Simulation summary

Formula & Space group & System & Method & Remark & Result & expt. \\
\hline
Sc3AlB4 & P-6m2 & - & r2SCAN & - & mass per unit volume 3.35 g/cm3; energy relative to competing phases 67 meV per atom; E$_{coh}$ 5.77 eV atom⁻¹; N(E$_F$) 0.52 per eV per atom & - \\
barium lutetium oxide (BaLu$_2$O$_4$) & Cmcm & (131) surface plane & r2SCAN & - & surface energy per unit area 0.98 J/m^2 & - \\
hafnium zirconium oxide (Hf$_2$ZrO) & Cc & - & r2SCAN & - & mean atomic volume 17.4 Å³/atom & - \\
fcc Zr & - & - & PBEsol & - & ω$_{ln}$ 11.5 meV; London penetration depth λ$_L$ in the clean limit 43 nm; superconducting coherence length in the clean limit 23 nm; relative spread of the superconducting gap Δ$_k$ across the Fermi surface 10 %; λ$_{ep}$⟨(ħω)²⟩ 233 meV² & - \\
wurtz-stannite GaCd$_2$AgS$_4$ & - & - & r²SCAN's bands fitted to HSE06's (with spin-orbit coupling) & - & band-gap energy of the bands employed, from HSE06 with spin-orbit coupling (SOC) 2.22 eV & - \\
SrMgCl4 & I41/a & (110) surface & r2SCAN & - & surface energy per unit area 0.31 J/m^2 & - \\
MgTeO$_4$ & P2/c & - & HSE06 & - & ΔH$_f$ -1.62 eV atom⁻¹ & - \\
GaSiO3 & P1 & - & r2SCAN & - & net magnetization 0.00 μB/atom & - \\
rutile SnO$_2$ & P4$_2$/mnm & gap: G0W0, wavelength: 589, thickness: 500 & r²SCAN with independent particles and G0W0's gap, at long wavelengths & - & index of refraction n(λ → ∞) at the independent-particle level 1.91; static birefringence Δn (IPA) 0.077 & refractive index 2 (mean index), size of the birefringence 0.097 (cassiterite (rutile), at 589 nm) \\
gallium aluminum oxide (Ga$_3$AlO$_6$) & P$\bar{1}$ & - & r2SCAN & - & LTC in the direction of easiest heat flow at 300 K from the phonon Boltzmann equation at the r2SCAN level 17.49 W m-1 K-1 & - \\
Mg2CdTe3 & Cc & - & TASK & - & calculated difference between the minimum direct gap and the fundamental gap with the TASK functional 0.00 eV & - \\
sodium platinum sulfide (Na$_2$PtS$_2$) & Cmc2$_1$ & (021) surface plane & r²SCAN+rVV10 & - & surface energy per unit area 0.56 J/m^2 & - \\
Cd$_5$OS$_4$ & I$\bar{4}$ & - & r²SCAN+rVV10 & - & ΔH$_f$ -0.85 eV atom⁻¹ & - \\
manganese palladium antimonide (MnPdSb$_6$) & C2/m & (10$\bar{1}$) surface plane & r2SCAN & - & electron work function 4.66 eV & - \\
MgAgAs-type SnAuSc & - & - & HSE06 with spin-orbit coupling & - & E$_{inv}$ (HSE06, negative for inverted bands) 2.09 eV; bandgap calculated using HSE06 with SOC 0.16 eV; topological gap (HSE06) 0.00 eV & - \\
GeSiSe$_3$ & C2/m & - & a photodiode's simulation (drift-diffusion, with HSE06's gap and carriers and r²SCAN+rVV10's spectrum) & - & η × f$_{3dB}$ 0.00 GHz & - \\
manganese iron silicide (MnFeSi$_2$) & P2$_1$ & (102) surface plane & r2SCAN & - & surface energy per unit area 1.91 J/m^2 & - \\
gallium aluminum antimonide (GaAl$_4$Sb$_5$) & Imm2 & - & a calculation of effective masses (r²SCAN on HSE06's structure, without spin-orbit coupling) & - & absolute CBM offset between spin channels 0.00 eV; energy separation to the next conduction band at the CBM 0.47 eV; minimum splitting between the top two valence bands near the VBM 0.00 eV; hole effective mass in the lightest direction 0.34 mₑ; maximum eigenvalue of the hole effective-mass tensor 0.40 mₑ; depth of the highest opposite-spin valence state below the valence band maximum 0.00 eV & - \\
Fe$_3$Ga$_4$ intermetallic & C2/m & - & r²SCAN, from the Fermi surface & - & average plasma frequency ω$_p$ 1.50 eV & - \\
tantalum rhodium germanide (TaRhGe) & Pnma & - & r²SCAN+rVV10 & - & mean atomic volume 15.1 Å³/atom & - \\
Zn2SiO4-III & Pnma & - & HSE06 & - & κ$_L$ along the highest-κ$_L$ direction (BTE, HSE06, 300 K) 15.36 W m-1 K-1 & - \\
CrB-type NbB & - & spin-orbit: if heavy & r2SCAN & - & r2SCAN square-wire resistivity ρ (w = 8 nm, T = 300 K, any SOC correction included) 23.8 μΩ cm & - \\
Ga$_2$MgGeN$_4$ & Pmn2$_1$ & temperature: 300, grain: 20 & r2SCAN & - & LTC in the direction of easiest heat flow at 300 K from the phonon Boltzmann equation at the r2SCAN level 97.11 W m-1 K-1; directionally averaged lattice thermal conductivity κ$_l$ at 300 K for a monoisotopic composition (Peierls–Boltzmann equation, r2SCAN) 99.15 W m-1 K-1; proportion of heat-carrying phonon scattering due to four-phonon interactions in an r2SCAN BTE calculation at 300 K 2.6 %; phonon mean-free-path at a normalised accumulated thermal conductivity of 0.5 at 300 K (Peierls–Boltzmann equation, r²SCAN) 466.3 nm; phononic thermal conductivity κ$_{ph}$ parallel to the crystallographic a axis at 300 K from the BTE at the r2SCAN level 92.13 W m-1 K-1; lattice contribution to the thermal conductivity along b at 300 K (Boltzmann transport, r2SCAN meta-GGA) 87.38 W m-1 K-1 & - \\
BaCu4O4 & P4/nbm & - & r2SCAN & the magnetic order is undecided & maximum local magnetic moment 0.37 Bohr magnetons; magnetization 0.18 T; abs(P(E$_F$)) 95 %; magnetic energy difference ΔE = E$_{other}$ − E$_{FM}$ (lowest-energy other order) 0.0 meV per magnetic atom & - \\
Cu2SiTe3 & Cc & - & r²SCANh & - & calculated bandgap energy 0.94 eV & - \\
(100)-oriented As$_2$SeS$_2$ surface & P2$_1$/c & - & r²SCAN+rVV10 & - & surface energy per unit area 0.17 J/m^2 & - \\
cesium tin oxide (Cs$_2$Sn$_2$O$_3$) & Pnma & - & r²SCAN+rVV10 & - & net magnetization 0.00 μB/atom & - \\
silver magnesium gallium telluride (AgMg$_2$GaTe$_4$) & Pmn2$_1$ & - & r²SCAN+rVV10 & - & G 14 GPa; Young's modulus 38 GPa & - \\
NaGeSbO5 & C2/c & - & HSE06 & - & calculated smallest direct band-gap energy E$_g$,dir 4.18 eV & - \\
CsHg2I5 & P21/m & - & r²SCAN+rVV10 & - & mean atomic volume 42.1 Å³/atom & - \\
TbMoO4Cl (010) surface & C2/m, monoclinic & - & r2SCAN & - & surface energy per unit area 0.43 J/m^2 & - \\
Zr$_3$Ru intermetallic & I$\bar{4}$2m & (211) surface plane & r2SCAN & - & surface energy per unit area 1.81 J/m^2 & - \\